Calculations on Ti3NbSe8 (space group Pm-3m) (at 4.5 GPa) with PBEsol (remark: doubtful) yield an electronic density of states near the Fermi level (within about 0.4 eV) of 0.899 states/eV per atom, a spin polarization near E<sub>F</sub> of 55.51 % and a largest atomic spin magnetic moment of 0.862 μB.
With PBEsol, we obtain for Cr3MoO12 (space group P4mm) an electronic density of states near the Fermi level (within about 0.4 eV) of 0.180 states/eV per atom.
Calculations on tungsten disulfide (space group Fd-3m) (on the lattice of SnS2) with r2SCAN (remark: doubtful) yield an electronic density of states near the Fermi level (within about 0.4 eV) of 1.097 states/eV per atom.
With r2SCAN, we obtain for Ta<sub>3</sub>Nb<sub>4</sub>VN<sub>8</sub> (space group Cm) (+1.2% biaxial strain in the (001) plane) an electronic density of states near the Fermi level (within about 0.4 eV) of 0.101 states/eV per atom, a strain energy E<sub>s</sub> of 7.334 meV/atom and an avg. in-plane stress (+ = tension) of 8.828 GPa.
With PBEsol, we obtain for LuLaRu6Si4 (space group P6/mmm) (at 1.5 GPa) an electronic density of states near the Fermi level (within about 0.4 eV) of 0.801 states/eV per atom.
With LDA, we obtain for ZrNbTi<sub>2</sub>O<sub>8</sub> (space group C222) (+0.8% biaxial strain in the (010) plane) (remark: doubtful: the average over energy may be far from the value at the Fermi level itself, and can even change the other way) an electronic density of states near the Fermi level (within about 0.4 eV) of 0.361 states/eV per atom.
Calculations on TaPI (space group P-6m2) (P-6m2 order with 30% unlike pairs) with r2SCAN+rVV10 yield an electronic density of states near the Fermi level (within about 0.4 eV) of 0.599 states/eV per atom.
Calculations on palladium(II) selenide (space group P4<sub>2</sub>/m) with r2SCAN (remark: doubtful) yield an electronic density of states near the Fermi level (within about 0.4 eV) of 0.177 states/eV per atom.
Calculations on Ti<sub>6</sub>VSiC<sub>4</sub> (space group P-6m2) (+3% biaxial strain in the (10-10) plane) with WC (remark: doubtful: the run may have ended in a false, metastable or unconverged electronic or spin state) yield an electronic density of states near the Fermi level (within about 0.4 eV) of 0.551 states/eV per atom and a largest atomic spin magnetic moment of 0.000 μB.
Calculations on Ti<sub>3</sub>PtSi<sub>4</sub> (space group P2<sub>1</sub>/m) (-1.2% uniaxial strain along [100]) with PBEsol yield an electronic density of states near the Fermi level (within about 0.4 eV) of 0.515 states/eV per atom.
With PBE, we obtain for HfMoCo<sub>2</sub>Si<sub>2</sub> (space group Pmn2<sub>1</sub>) an electronic density of states near the Fermi level (within about 0.4 eV) of 0.629 states/eV per atom.
With LDA, we obtain for trimanganese carbide (space group Pnma) an electronic density of states near the Fermi level (within about 0.4 eV) of 1.125 states/eV per atom.